Simulation summary

formula & space group & case & method & result \\
\hline
D022 VAl$_3$ & No. 139 & silicon on the vanadium site, 1 in every 9 substituted & GGA-PBEsol & density of states within about 0.4 eV of the Fermi energy 0.472 states/eV per atom \\
HfTiS$_2$Se$_2$ & No. 12 & - & HSE06+D3 & mean atomic volume 22.5 A^3/atom \\